{"formula": "ZnMe2 adsorbed on bare C54-TiSi2(001)", "case": "coverage 0.64 per nm², intact", "xc": "rev-vdW-DF2", "remark": "the thin slab distorts; the surface is metastable, as it has a lower form", "shortest interfacial Zn-Ti bond, adsorbate Zn to substrate Ti [angstrom]": 2.80}